r2SCAN gives Ca3Pd2Ge2 (Pbcm) a formation enthalpy of -0.84 eV per atom.
r2SCAN predicts that Tl3Mn2VSe6 (C2/m) has a formation enthalpy of -0.71 eV per atom.
r2SCAN predicts that Au4Ge (P4/nbm) has a formation enthalpy of 0.08 eV per atom.
r2SCAN gives Hf₃Rh₂CuZn₃ (No. 189) a formation enthalpy of -0.57 eV per atom.